diamond-cubic Ge in Fd-3m, interstitial F, at the measured lattice, charge +1, C2 symmetry, atom: the defect's F, with 2 Ge as neighbours by r²SCAN => Ge-F-Ge angle 149 deg
bare Ru(0001), C atom (in C8H10O2Ru; bonded to O and Ru, and to 3 Ru of the surface; one of 2 alike) of the adsorbed product of the step Ru(dmbd)(CO)3 → Ru(dmbd)(CO)2* + CO* (dmbd = 2,3-dimethylbutadiene), coverage 0.99 per nm² by r²SCAN+rVV10 (remark: the product may have lower forms) => interatomic distance between bonded C and O atoms 1.24 Å, interatomic distance between bonded C and Ru atoms 2.01 Å, d$_{min}$(C_ads–Ru_surf) 2.14 Å, longest C–Ru(surf) bond length 2.39 Å, height h above the top non-H atom of the adsorbate-free slab 1.7 Å
wurtzite BeO in P63mc, interstitial Co by r²SCAN with HSE06 band edges (remark: a lower state may be missing; less sure for a partly filled d or f shell; an unsure finite-size correction; a charge may not be stable; the host's gap may be too narrow) => ε(2−/3−) − E$_v$ 8.87 eV, E$_c$ − ε(2−/3−) 0.70 eV
non-crystalline Ga-Zn oxide of metal composition Ga:Zn = 5:1, O atom (bonded to 2 Ga and 1 Zn; 2.94 Å from the defect) at an O vacancy holding two H (charge +2; as one H on metal and a hydroxyl; the missing O was bonded to 3 Ga; nearest metals Ga at 1.8 Å, Ga at 1.9 Å, Ga at 2.2 Å, Ga at 3.4 Å and Ga at 3.7 Å) by r²SCAN (remark: such values missed their lab check; a learned potential made the glass) => C_Q (e²qQ/h) of ¹⁷O 5.95 MHz, asymmetry parameter η of the electric field gradient tensor 0.28
isolated neutral F–Nb diatomic system, lowest potential curve found, separated-atom asymptote set to zero by scalar-relativistic MP2 (remark: not checked against measurements; less sure, as one determinant describes the pair poorly) => E$_{int}$ at R = 1.6 Å -4.580 eV
interstitial O$_2$ molecule in amorphous In-Ga-Zn oxide (In:Ga:Zn = 1:2:1), at a site beside a void where it rests at charge 0 as a triplet O2 molecule, with O bonded to In at 2.59 Å, and O bonded to In at 2.45 Å by HSE06 (relaxed in HSE06) (remark: a learned potential made the glass; not checked against measurements, and a related check on crystals missed; one site in one model) => E$_c$ − ε(0/2−) 0.96 eV
bare Pd(111) surface, C atom (in C3H9Si; bonded to 3 H and Si; one of 3 alike) of the adsorbed product of the step SiMe3(NMe2) → SiMe3* + NMe2*, coverage 0.95 × 10¹⁴ cm⁻² by PBEsol ΔSCF on r²SCAN+rVV10 geometries (remark: not checked against measurements; the product may have lower forms) => C 1s core-level shift vs. C bound to 3 H and Si in gas-phase DMATMS after adding the work function of the adsorbate-free surface -1.01 eV
Mg$_2$BaGe$_2$ in I4/mmm, r2SCAN-relaxed structure by HSE06 + Boltzmann transport with a constant mean free path (remark: the same calculation in r2SCAN missed its lab check; the mean Hall coefficient's sign depends on the scattering that is assumed) => Hall carrier concentration n$_H$ at 295 K (from the magnitude of the mean R$_H$) 5.41 ×10²² cm⁻³, μ$_H$/λ at 295 K (mean free path λ in nm) 0.163 cm²/(V s)
interstitial O in non-crystalline InGaZnO$_4$, at a site where it rests at charge 0 as a peroxide ion, with O bonded to Ga at 1.95 Å, In at 2.29 Å, and O bonded to Ga at 1.90 Å, Zn at 1.97 Å by DD-PBE0 (remark: a learned potential made the glass; not checked against measurements, and a related check on crystals missed; a single hole may be bound too weakly; one site in one model) => effective U of the defect -1.27 eV
amorphous indium gallium zinc oxide with an atomic ratio of In:Ga:Zn = 3:1:1, O atom (bonded to 3 In and 1 Ga; to 2 In and 1 Ga without the defect; 2.28 Å from the defect) at interstitial H (charge -1; as H on metal; nearest metals In at 1.8 Å, Ga at 1.9 Å, In at 2.8 Å, In at 3.0 Å and In at 3.2 Å) by HSE06 on r²SCAN geometries (remark: such values missed their lab check; a learned potential made the glass; usually not the lowest form at this charge) => C_Q (e²qQ/h) of ¹⁷O 4.23 MHz
gaseous Hf(NMe2)2, name: bis(dimethylamido)hafnium by ωB97X-D3(BJ) => Hf–N interatomic distance (central atom to ligand) 2.002 Å, N–Hf–N angle 128 deg
Si$_2$N$_2$O (disilicon dinitride oxide) in Cmc2$_1$, point defect $\mathrm{Cu_{Si}}$, charge -2, spin 1/2, about C1 symmetry, nucleus: Si with 1 O at 1.57 Å and 3 N at 1.74 to 1.75 Å, 3.02 Å from the atom with the most spin by PBEsol on HSE06 geometries (remark: the isotropic part lacks core polarization) => Si-29 contact hyperfine constant -9.04 MHz, silicon-29 dipolar hyperfine coupling constant (A∥ − A$_{iso}$)/2 -1.55 MHz
amorphous SiO$_2$ film surface with an areal OH density of 4.1/nm², benzenethiol adsorbed, A = 1.45 nm² per cell by ωB97M-V//r²SCAN+rVV10 (remark: not checked against measurements; one patch of a glass that a learned potential made; the slab has a lower form) => adsorption energy of the intact molecule, negative when bound -0.98 eV
polar orthorhombic (Pca21) HfO$_2$ with Lu on 6.25% of the cation sites and Ta on 6.25% of the cation sites, fully relaxed Hf$_{28}$Lu$_2$Ta$_2$O$_{64}$ supercell, one special quasi-random structure by r²SCAN (remark: not checked against measurements) => Hill average of the bulk modulus, K$_H$ 217 GPa, Hill shear modulus, G$_H$ 115 GPa
the gas-phase dissociative ionization e⁻ + FSO3H → SO2(OH)⁺ + F + 2 e⁻, parent molecule: fluorosulfonic acid by B2GP-PLYP-D3(BJ)//ωB97X-D3(BJ) (remark: not checked against measurements) => thermochemical reaction threshold ΔE(0 K) 13.97 eV
acid ionization of [Cr(NH$_3$)$_3$(H$_2$O)$_3$]³⁺ in water to H⁺ and the conjugate base [Cr(NH$_3$)$_3$(OH)(H$_2$O)$_2$]²⁺ by PBE0-D3(BJ)/SMD//B3LYP-D4 with no outer waters and a literature proton hydration energy (remark: the same calculation in ωB97M-V/SMD missed its lab check; the method's mean absolute error on like measurements is 4.1 log units) => negative base-10 logarithm of the acid dissociation constant at 25 °C 0.3
amorphous indium gallium zinc oxide with an atomic ratio of In:Ga:Zn = 4:1:1, Ga atom (neighbours O at 1.83, 1.84 and 1.91 Å; H at 1.57 Å; nearest metal Ga at 2.98 Å; 1.57 Å from the defect) at an O vacancy holding one H (charge -1; as H on metal; the missing O was bonded to 2 In and 1 Ga; nearest metals In at 1.7 Å, In at 1.8 Å, In at 2.1 Å, In at 3.0 Å and In at 3.6 Å) by LAK on r²SCAN geometries (remark: such values missed their lab check; a learned potential made the glass; it may ionize in a larger cell; metals trap two of the electrons, and in HSE06 such forms are almost never as stable as charge +1) => ⁷¹Ga QCC (C_Q) 18.9 MHz, asymmetry parameter η of the electric field gradient tensor 0.78
amorphous Al2O3 with 7.2 OH per nm², reaction O-H* + Si3H8 → O-SiH2(SiH3)* + SiH4, 1.11 nm² cell by optB88-vdW//r²SCAN+rVV10 (remark: not checked against measurements; one patch of a glass that a learned potential made; other bonds change too; the slab has a lower form) => reaction energy before product desorption, relative to the separated reactants -1.83 eV, overall reaction energy, separated reactants to separated products -1.42 eV, desorption energy E$_{des}$ of the gas-phase product 0.42 eV
the gas-phase dissociation dioxane⁺ → C4H7O2 (SMILES [CH]1COCCO1) + H⁺, parent molecule: 1,4-dioxane by ωB97M-V//ωB97X-D3(BJ) (remark: not checked against measurements) => dissociation energy at 0 K 8.62 eV
hydrogen-passivated Si$_{0.5}$Ge$_{0.5}$(100)-(2×1) surface with a single H on every dimer atom, reaction Si-H* + SiHCl3 → Si-Cl* + SiH2Cl2, A = 1.22 nm² per cell by rev-vdW-DF2//r²SCAN+rVV10 (remark: not checked against measurements; one random arrangement of the alloy) => reaction energy before product desorption, relative to the separated reactants -0.28 eV, overall reaction energy, separated reactants to separated products -0.04 eV, desorption energy E$_{des}$ of the gas-phase product 0.24 eV
NiSi (nickel monosilicide) in Pnma, free-standing 0.67 nm thick (010) film, 4 layers of atoms, upper face decorated with ordered oxygen adatoms (3.5 nm⁻²), J ∥ [001], T = 300 K by r²SCAN (remark: not checked against measurements) => ballistic conductance per unit width 2.64 G₀/nm, ballistic conductance per unit area 0.306 ×10¹⁵ S/m², conductance per unit cross section relative to bulk in the ballistic limit 0.609, relative conductivity σ/σ$_{bulk}$ (constant-τ approximation, same τ for both) 0.275, G$_{bal}$/G$_{bal}$,clean along the same crystal direction 0.626
isolated neutral Ar–Rb diatomic system, lowest-energy electronic solution found, head-on encounter, energy as E$_{CM}$ by scalar-relativistic ωB97M-V (remark: not checked against measurements) => turning-point distance for a collision energy of 1000 eV 0.541 Å, turning-point distance for a collision energy of 3000 eV 0.3663 Å
amorphous HfO$_2$ film surface with an areal OH density of 6.7/nm², reaction OH* + MeSH → SMe* + H2O (MeSH = methanethiol), A = 1.19 nm² per cell by HSE06-D3(BJ)//r²SCAN+rVV10 (remark: r2SCAN+rVV10 missed its lab check on barriers; an unconfirmed saddle; one patch of a glass that a learned potential made; the saddle may be that of another motion) => activation energy E$_a$ referenced to the adsorbed state 0.43 eV, E$_{TS}$ relative to the separated reactants -0.52 eV
additional H atom in a-Mo$_2$C, individual cell, highest-lying saddle on the easiest path for long-range transport, local environment: Mo at 1.78, 1.87, 1.89 Å by r²SCAN (remark: a learned potential made the glass) => imaginary vibrational frequency of H in the fixed host (lowest of three modes) 778 cm⁻¹, intermediate of the three vibrational eigenfrequencies of the H atom in a static host 1349 cm^-1, ν$_{max}$ of the three H modes (host fixed) 1689 cm^-1